{"formula": "InSbSe3", "sg": "R3m, No. 160", "xc": "DFT (LDA)", "remark": "doubtful: the gap is so narrow that the bands may be inverted", "electron band mass [m_0]": 0.22}
{"formula": "BaSrSnTiO6", "sg": "Pmm2, No. 25", "xc": "DFT-PBE", "electron band mass [m_0]": 0.55}
{"formula": "Ga3Nb3N8", "sg": "P-6, No. 174", "xc": "DFT (LDA)", "electron band mass [m_0]": 0.87}
{"formula": "ZnAl2P2I2", "sg": "Fmm2", "xc": "DFT (LDA)", "electron band mass [m_0]": 0.32}
{"formula": "HfZrTiSiO8", "sg": "Imm2", "xc": "LAK", "electron band mass [m_0]": 1.46}
{"formula": "GaVC2", "sg": "R3m, No. 160", "xc": "optB86b-vdW", "electron band mass [m_0]": 0.56}
{"formula": "Al5PAs3Sb", "sg": "R3m", "xc": "LAK", "electron band mass [m_0]": 0.37}
{"formula": "Sc2TaNbO8", "sg": "P2", "xc": "RPBE", "electron band mass [m_0]": 1.98}
{"formula": "InGa2Al2P2As3", "sg": "Pm, No. 6", "xc": "DFT-r2SCAN", "electron band mass [m_0]": 0.12}
{"formula": "InAl2GaO6", "sg": "R3, No. 146", "xc": "PBE+D3(BJ)", "electron band mass [m_0]": 0.31}
{"formula": "BaSr3Zr2O8", "sg": "Amm2, No. 38", "xc": "DFT-PBEsol", "remark": "doubtful", "electron band mass [m_0]": 0.52}
{"formula": "Cd3Br4Cl2", "sg": "P-1, No. 2", "case": "two-dimensional structure, 2 layers", "xc": "rev-vdW-DF2", "electron band mass [m_0]": 0.34}
{"formula": "Ga2ScN3", "sg": "Cm, No. 8", "xc": "DFT-PBE", "electron band mass [m_0]": 0.21}
{"formula": "SrMgHfTiO6", "sg": "Pmmm, No. 47", "xc": "LAK", "electron band mass [m_0]": 0.50}
{"formula": "Bi4O4I3Br", "sg": "Pm, No. 6", "xc": "DFT (LDA)", "electron band mass [m_0]": 0.57}
{"formula": "CdSO4", "sg": "Cmcm, No. 63", "xc": "DFT (LDA)", "electron band mass [m_0]": 0.42}
{"formula": "Mg2Cd2Se3S", "sg": "Cm, No. 8", "xc": "DFT-PBEsol", "electron band mass [m_0]": 0.14}
{"formula": "Janus SnSSe", "case": "two-dimensional structure, 5 layers", "xc": "DFT (LDA)", "remark": "doubtful: the gap is so narrow that the bands may be inverted", "electron band mass [m_0]": 0.34}
{"formula": "La4Hf3ZrO14", "sg": "R-3m, No. 166", "xc": "DFT-PBEsol", "remark": "doubtful", "electron band mass [m_0]": 0.88}
{"formula": "Ta2NbVO10", "sg": "Pm, No. 6", "xc": "DFT-PBE", "remark": "doubtful", "electron band mass [m_0]": 1.82}
{"formula": "Cd6SSe2Te3", "sg": "Cm", "xc": "DFT-PBE", "electron band mass [m_0]": 0.05}
{"formula": "SnGeSi4", "sg": "Imm2, No. 44", "xc": "GLLB-SC", "remark": "doubtful", "electron band mass [m_0]": 0.27}
{"formula": "Al10InGaN12", "sg": "C2/m, No. 12", "xc": "mBJ", "remark": "doubtful", "electron band mass [m_0]": 0.42}
{"formula": "ordered AlAs0.5Sb0.5", "sg": "Cm, No. 8", "xc": "revPBE+D3", "electron band mass [m_0]": 0.33}